First-principles data

GW (G0W0@PBE) predicts that NaAsNF [R3m] has a calculated lowest direct band-gap energy E_dir of 2.982 eV.